gas-phase dissociation HfCl3(NEtMe)⁺ → HfCl2(NEtMe) + Cl⁺ by ωB97M-V//ωB97X-D3(BJ) (remark: not checked against measurements) => dissociation energy at 0 K 9.89 eV